Simulation summary

When ZrTa2AlC2 in P63/mmc is calculated with BEEF-vdW, the N(E) within ~0.4 eV of E$_{F}$ is 0.286 states/eV per atom. We ran r²SCAN+D3(BJ) on bismuth trisulfide (Bi$_{2}$S$_{3}$) in R-3m and found that its calculated energy band gap is 1.02 eV. Measurements on Bi2S3 (orthorhombic, Pnma) find a band gap of 1.25 eV. When silver selenate (Ag$_{2}$SeO$_{4}$) in Fddd (fixed Ag$_{2}$SO$_{4}$ cell) is calculated with DFT (PBEsol), the calculated energy band gap is 0.25 eV. When Ge$_{3}$O$_{8}$Sn in Pmmm is calculated with rigid-ion Morse (force field), the atomic volume is 10.0 Å3/atom. We ran HISS on CuIn$_{2}$Pt$_{3}$ in P-3m1 and found that its calculated energy band gap is 0.00 eV. We ran hybrid DFT (HSE06) on Li4SrSb2 in R-3m (remark: without LO-TO splitting) and found that its highest-frequency Γ mode without LO–TO splitting is 388 1/cm. When O$_{2}$SbSc$_{2}$ in I4/mmm is calculated with MACE-MPA-0 (machine-learned potential), the compression modulus is 84 GPa. We ran BLYP on F$_{6}$GaTl in R-3 and found that its formation energy per atom is -2.21 eV/atom.